Calculated properties

Within G0W0 with spin-orbit coupling, Tl2SBr6 [Fm-3m] is found to have a computed band gap of 2.3 eV.